Simulation summary

1. InGaZnO₄ (amorphous, bare surface), surface Zn atom (bonded to 3 O, and to O of the adsorbate; 1.5 Å below the adsorbate-free surface's top heavy atom) beside reacted H2O2 (split into HO2 (on Zn) and H (on O)), coverage 0.86 per nm²: HSE06 ΔSCF on r²SCAN+rVV10 geometries (remark: its lab check passed, but had no case like this; one small patch, and a learned potential made the glass; its calibration, in a metal, may not carry over; other products may be lower) Zn 2p3/2 XPS binding energy referred to the vacuum level of the surface before adsorption and calibrated to a single measured peak 1027.40 eV
2. hydroxyl-covered wurtzite-type ZnO(0001) bearing 5.6 bridge-bonded OH groups per square nanometer, surface Zn atom (bonded to 3 O, and to O of the adsorbate; 1.3 Å below the adsorbate-free surface's top heavy atom) beside intact adsorbed EtOH, coverage 0.92 per nm²: r²SCAN ΔSCF on r²SCAN+rVV10 geometries (remark: the slab has an unscreened polarization field; the slab's own field lowers the top's lines by roughly 0.2 eV against the substrate's; its calibration, in a metal, may not carry over; at best metastable, as a reacted form is lower; a bond of the surface opens) Zn 2p3/2 XPS binding energy referred to the vacuum level of the surface before adsorption and calibrated to a single measured peak 1024.53 eV